Calculated properties

Y3Si2 in P4/mbm; r²SCAN; volumetric mass density 4.50 g cm⁻³; energy above the convex hull of competing phases 30 meV per atom; E_coh 5.13 eV per atom; DOS at the Fermi level 0.50 per eV per atom